With r²SCAN+rVV10, we obtain for HfO₂ with the monoclinic P21/c structure, N incorporated on 3.12% of anion sites, O-site vacancies (1.56%) providing charge compensation (Hf₃₂O₆₁N₂ cell, energetically most favorable orientation of this phase when held to the polar phase's (111) plane at -2% equibiaxial strain) (remark: the monoclinic phase is strongly distorted) an average Z*_Born(Hf) of 5.14 e, an average Z*_Born(N) of -3.09 e and an average Z*_Born(O) of -2.59 e.

With r²SCAN+rVV10, we obtain for monoclinic Hf₀.₅Zr₀.₅O₂, space group P21/c (film constrained in plane to the (111) net of the polar phase, biaxially strained by +2%, own lowest-energy orientation, alloy modeled by one Hf₁₆Zr₁₆O₆₄ SQS) an average Z*_Born(Hf) of 5.20 e, an average Z*_Born(Zr) of 5.27 e and an average Z*_Born(O) of -2.62 e.

With r²SCAN+rVV10, we obtain for monoclinic HfO₂, space group P21/c (epitaxially strained to the (101) plane of the polar phase at +3% biaxial strain, in its own lowest-energy orientation) an average Z*_Born(Hf) of 5.16 e and an average Z*_Born(O) of -2.58 e.